DFT results

- Pt$_5$Sn$_2$ [No. 123], Au$_{Pt}$ center (12-fold site), sublattice concentration 1/20: HSE06 substitution energy 0.71 eV
- Cd$_2$HgMg$_3$Te$_6$ [No. 8], Zn$_{Mg}$ center (site 1 of 3), sublattice concentration 1/9: r2SCAN lattice constant a 17.00 Å, lattice constant b 4.596 Å, lattice constant c 10.93 Å, mean distance from the doped site to its 4 nearest neighbours 2.682 Å, change in volume per atom -0.877 %
- CoCu$_8$ [No. 139]: PBEsol net moment 0.12 μB per atom
- MoS$_2$Te$_2$W, S$_{Te}^{×}$ center (next to 2 Mo and 1 W) in a sheet, 36-atom host supercell: LDA (remark: doubtful) ionization potential 4.63 eV
- Cd$_2$Cu$_4$GeSe$_4$SiTe$_4$ [No. 1]: LDA (remark: doubtful: it includes the strain energy of another functional's geometry) energy of formation -0.12 eV per atom
- In$_2$LaPd$_4$, slab cut parallel to the (101) plane, approximately 9 Å thick, indexed in the ordered unit cell, with Ga on the outermost In sites: N12 computed band gap 0.00 eV
- In$_2$NiSc$_2$Sn$_4$ [No. 65]: N12 density of states within about 0.2 eV of the Fermi level 0.556 states/eV per atom
- NbNi$_{14}$Zn [No. 123], Ru$_{Ni}$ center (site 4 of 5), sublattice concentration 1/28: optB88-vdW (remark: doubtful: it includes the strain energy of another functional's geometry) substitution energy 0.67 eV